{"compound": "AuCu2Sn3", "space_group": "P63/mmc", "method": "PBEsol", "a-axis length [Å]": 4.187, "lattice parameter c [Å]": 15.52}
{"compound": "ordered Sr0.5Ca0.5O", "space_group": "P4/mmm", "system": "neutral interstitial Ca, 32 atoms per supercell, pure elements as reference", "method": "AM05", "remark": "doubtful: it includes the strain energy of another functional's geometry", "E_f [eV]": 5.6}
{"compound": "Y3ScO", "space_group": "R-3m", "system": "Cl substituting for O, 1 in 7", "method": "r2SCAN+rVV10", "average DOS within approximately ±0.4 eV of the Fermi level [states/eV per atom]": 1.166}
{"compound": "MoTaW5", "space_group": "Fmm2", "system": "vanadium-for-W substitution (site 1 of 5), 10% V substitution", "method": "r²SCAN", "a-axis length [Å]": 3.162, "b lattice parameter [Å]": 4.500, "lattice parameter c [Å]": 31.32, "avg. dopant–NN distance (8 neighbors) [Å]": 2.715, "relative change in mean atomic volume [%]": -1.209}
{"compound": "Al2Cu4InS4ScSe4", "space_group": "C2", "method": "HSE06", "calculated bandgap energy [eV]": 2.2}
{"compound": "Ba2InO6Ru", "space_group": "Fm-3m", "system": "Hg-for-In substitution, site fraction 1/4", "method": "r²SCAN", "remark": "not the ground state", "net μ_spin per cell [μB]": 11, "largest local spin magnetic moment μ_spin [μB]": 1.768}
{"compound": "Co3GaSc4", "space_group": "P4/mmm", "method": "PBEsol+DMFT", "largest long-lived d-shell local moment in the paramagnetic state [μB]": 0.268, "maximum equal-time d-shell moment [μB]": 1.431, "ratio of the quasiparticle effective mass to the band mass": 1.474}
{"compound": "ordered Ca3Ga0.5Al0.5", "system": "(100) thin film, ~13 Å slab cut parallel to {110} of the tetragonal parent structure, with Cd occupying the outermost Al sites", "method": "HSE06", "calculated bandgap energy [eV]": 0.0}
{"compound": "CrMn2C", "space_group": "Cmcm", "method": "MACE-MPA-0 (machine-learned potential)", "formation energy [eV atom⁻¹]": -0.1}
{"compound": "(010)-oriented Sc2Te3 surface", "space_group": "Immm", "system": "thickness t = 11.5 Å", "method": "BEEF-vdW", "remark": "doubtful: it includes the strain energy of another functional's geometry", "surface energy γ [J m-2]": 0.3}
{"compound": "(100)-oriented Mn4NbP2 surface", "space_group": "P42/mnm", "system": "thickness t = 13.4 Å", "method": "PBEsol+DMFT", "largest long-lived d-shell local moment in the paramagnetic state [μB]": 3.372, "maximum equal-time d-shell moment [μB]": 3.573}
{"compound": "AgGaLaSc", "system": "(110) thin film, thickness ≈ 13 Å, Al substituted for the outermost Ga", "method": "HSE06", "electron work function [eV]": 3.2}
{"compound": "As2LaPd2Sr", "space_group": "Imm2", "method": "r2SCAN+SOC", "remark": "doubtful: it includes the strain energy of another functional's geometry", "formation energy [eV atom⁻¹]": -1.3}
{"compound": "O2Sc4Sn3Y2", "space_group": "I4/mmm", "system": "As-for-Sn substitution (8-fold site), site fraction 1/9", "method": "MACE-MPA-0 (machine-learned potential)", "substitution energy E_sub [eV]": -1.2}
{"compound": "ordered ZnSn0.5Ge0.5As2", "space_group": "I-4", "method": "r²SCAN", "polycrystalline transverse sound velocity [km s⁻¹]": 2.711, "θD from the mean sound velocity [K]": 311.6}
{"compound": "Sb2Sr2Zn", "space_group": "Cmc21", "method": "SOGGA", "formation energy [eV atom⁻¹]": -0.8}
{"compound": "BaO6V2", "space_group": "C2/m", "system": "P-for-O substitution (site 2 of 3), site fraction 1/36", "method": "WC", "calculated width of the largest electronic gap close to EF [eV]": 0.980, "calculated E_LUMO − E_HOMO [eV]": 0.980}
{"compound": "InAl3P2SbAs", "space_group": "Cm", "method": "LDA", "formation energy [eV atom⁻¹]": -0.4}
{"compound": "YB6", "space_group": "Pm-3m", "system": "Bi substituting for Y, 1 in 8", "method": "r²SCAN", "substitution energy E_sub [eV]": 6.7}
{"compound": "MoSi2-type AlAu2", "space_group": "I4/mmm", "system": "Pb-for-Al substitution, site fraction 1/9", "method": "r2SCAN+SOC", "remark": "doubtful: it includes the strain energy of another functional's geometry", "substitution energy E_sub [eV]": 2.4}
{"compound": "stannite Cu2HgSiTe4", "space_group": "I-42m", "system": "(100) surface, 6.1 Å film", "method": "HSE12", "E_vac − E_CBM [eV]": 4.1}
{"compound": "(010)-oriented Ba2Se3 surface", "space_group": "Cmc21", "system": "thickness t = 17.6 Å", "method": "HSE12", "calculated bandgap energy [eV]": 2.6}
{"compound": "AlMoRh2", "space_group": "P4/mmm", "system": "neutral O interstitial, 32-atom supercell", "method": "r²SCAN", "average DOS within approximately ±0.4 eV of the Fermi level [states/eV per atom]": 0.428}
{"compound": "rock-salt ScS", "space_group": "Fm-3m", "system": "Zn substituting for Sc, 12.5% Zn", "method": "HISS", "average DOS within approximately ±0.4 eV of the Fermi level [states/eV per atom]": 0.485}